Computed values

| Formula | Space group | System | Theory | Theoretical Eg [eV] | expt. |
|---|---|---|---|---|---|
| lithium tantalate (LiTaO3) | P4/mbm, tetragonal | - | DFT (PBEsol) | 2.4 | LiTaO3 (R3c): band gap 4.7 eV |
| Co8Pt | I4/mmm, tetragonal | +1% [110] uniaxial strain | PBEsol+DMFT | 0.0 | - |